Computed values

TiNbO4 [I-4m2] / SCAN / magnetization M: 0.11 μB per atom
Y3MnAl3Si2 [P-62m, hexagonal] / DFT-LDA / magnetization M: 0.20 μB per atom
MnRu2In3 [P4/mmm, tetragonal], constrained to the MnCo2In3 lattice / MS1 / magnetization M: 0.53 μB per atom
IrCo3Ni [Imm2, orthorhombic], (010) biaxial strain, ε = +1% / rVV10 / magnetization M: 0.00 μB per atom
CrSe [Cmcm] / DFT-LDA / magnetization M: 1.93 μB per atom
manganese ditelluride [P6_3mc, hexagonal], constrained to the TiTe2 lattice / HSE06 hybrid DFT / magnetization M: 1.04 μB per atom
Ti3Se4 [C2/m, monoclinic] / DFT (PBEsol) (remark: doubtful) / magnetization M: 0.03 μB per atom
iron antimonate [I4_1md, tetragonal], ferromagnetic (001) sheets with alternating magnetization / DFT-LDA / magnetization M: 0.00 μB per atom
TiFe2Al [P4/mmm, tetragonal], (100) biaxial strain, ε = -1.5% / r2SCAN meta-GGA / magnetization M: 0.18 μB per atom; vs expt.: unstrained TiFe2Al (phase not stated): saturation moment per atom = 0.0275 μB (4.2 K)
MnAg3Se4 [I-42m, tetragonal], ferromagnetic (001) sheets with alternating magnetization / r2SCAN meta-GGA / magnetization M: 0.00 μB per atom
Fe4CoAl2 [R-3m, rhombohedral], constrained to the Fe4CoGa2 lattice / DFT (PBEsol) / magnetization M: 1.12 μB per atom
Zr2CoNiPb2 [P-4m2, tetragonal] / PBEsol+SOC / magnetization M: 0.11 μB per atom